DFT results

Formula; System; Theory; Remark; Result
a-SiO2 at a surface coverage of 4.1 OH/nm²; reaction O-H* + SiH3Me → O-SiH2Me* + H2 (first ligand exchange), 1.45 nm² cell; rev-vdW-DF2//r2SCAN+rVV10; "r2SCAN+rVV10 missed its lab check on barriers; one patch of a glass that a learned potential made"; "transition-state energy above the adsorbed reactants 1.48 eV; barrier height measured from the separated reactants 0.98 eV; reverse barrier from the adsorbed products 2.12 eV; overall energy barrier including desorption (largest rise from any state to a subsequent one) 1.48 eV"
Si(110) surface with each topmost Si atom bonded to one H atom; etch step (*Si)(*SiH)2SiH + HF(g) + H2O(g) → (*SiH)2SiHF + *SiH + H2O(g) (HF breaking the Si-Si back bond, with H2O as the proton's relay), 1.25 nm² cell; HSE06-D3(BJ)//r2SCAN+rVV10; "r2SCAN+rVV10 missed its lab check on barriers; a higher saddle may lie on the way; the saddle covers only part of the step"; "intrinsic activation barrier (referenced to the adsorbed reactants) 1.82 eV; energy of the transition state with respect to the infinitely separated reactants 1.17 eV; reverse barrier from the adsorbed products 1.80 eV"